[DFT (r2SCAN)] amorphous InGaZnO4 of low density (5.24 g/cm³), O atom (bonded to 1 In and 2 Ga at 1.81 to 2.10 Å), defect-free, quenched sample 7 (remark: such values missed their lab check; a learned potential made the glass): ¹⁷O NMR quadrupolar coupling parameter C_Q = 4.54 MHz, electric-field-gradient (EFG) asymmetry η = 0.43